Ca1 Hf3 O9 Sr2 in Pm, No. 6 | r2SCANh | calculated band-gap energy 5.72 eV